DFT results

[PBEsol ΔSCF on HSE06 geometries] atomistic model 3 of SiO2 on the (001) surface of silicon, Si atom (bonded to 1 H at 1.48 Å, 1 O at 1.75 Å and 2 Si at 2.29 to 2.33 Å; bonded to the added H; 1.8 Å into the Si from the interface) at a regular Si-Si bond with added H (charge +1; 1.1 Å into the Si from the interface) in a stack (remark: atoms' shifts narrowly missed their lab check; one small model of the interface; the named bond stays whole, and another breaks; the frozen core made Si's shifts 12% too large in test molecules): core-level Si 2p binding-energy shift (relative to the mean line inside the Si without the defect) = 1.14 eV, initial-state part of the Si 2p shift (relative to the mean line inside the Si without the defect) = 0.73 eV, final-state (screening) part of the Si 2p shift (relative to the mean line inside the Si without the defect) = 0.41 eV